DFT results

We ran PBEsol on Ti$_{2}$Cu$_{3}$Ni (space group Cmmm) (constrained to the Ti$_{2}$Cu$_{3}$Al lattice) and found that its mean distance to the nearest neighbour is 2.514 Å and its mean distance from the Ni site to its 8 nearest neighbours is 2.508 Å.

We ran r2SCAN on MgPdAu$_{6}$ (space group I4/mmm) (-2.4% (001) biaxial strain, out-of-plane dimension fixed) and found that its mean distance to the nearest neighbour is 2.791 Å, its shortest distance from Pd to its first shell of neighbours is 2.790 Å and its longest distance from Pd to its first shell of neighbours is 2.809 Å.